{"compound": "an O vacancy near the interface of SiO2 on 4H-SiC(11-20)", "system": "1.7 Å into the amorphous SiO2 from interface 2, at a site bonded to 2 Si", "method": "HSE06", "remark": "one site in one model; one charge is only metastable; the carrier is trapped on other atoms nearby; the defect moves or rebonds away from this site; this method missed its lab check", "ε(-1/-2) − E_VBM, 4H-SiC [eV]": 3.73, "-1/-2 charge-transition level with respect to the 4H-SiC CBM, positive below it [eV]": -0.60, "(-1/-2) charge transition level above the VBM of amorphous SiO₂ [eV]": 5.88, "CTL (-1/-2) depth below the a-SiO₂ CBM [eV]": 1.60}
{"compound": "clean NiSi(010) (Pnma setting, b the shortest axis)", "system": "Cl atom (in Cl2P; bonded to P) of reacted PCl3 (split into Cl2P (on Ni and Si) and Cl (on Si)), coverage 0.89 per nm²", "method": "r2SCAN on r2SCAN+rVV10 geometries", "remark": "the thin slab distorts; the surface is metastable, as it has a lower form; other products may be lower", "Bader atomic charge q(Cl) in the electronic ground state [e]": -0.51, "atoms-in-molecules (AIM) charge on Cl with the core vacancy present and its charge counted [e]": 0.04, "change in adsorbate Bader electron population from the ground state to the core-hole state (overestimates electron transfer)": 0.75}
{"compound": "gas-phase reaction [Ti(OMe)4]2 → 2 Ti(OMe)4", "method": "ωB97M(2)//PBE0-D3(BJ)", "remark": "not checked against measurements", "298 K dissociation enthalpy [kJ mol⁻¹]": 115.2}
{"compound": "CaPd₂P₂", "space_group": "I4/mmm, no. 139", "system": "r2SCAN structure", "method": "PBEsol + Boltzmann transport with a constant mean free path", "remark": "not checked against measurements", "orbital contribution to the transverse MR ratio (3-axis avg., B·λ = 100 T·nm) [%]": 0.29, "orbital contribution to the transverse MR ratio (3-axis avg., B·λ = 1000 T·nm) [%]": 14, "ordinary (orbital) longitudinal magnetoresistance averaged over three axes at a field–mean-free-path product of 100 T nm [%]": 0.21, "ordinary (orbital) longitudinal magnetoresistance averaged over three axes at a field–mean-free-path product of 1000 T nm [%]": 12}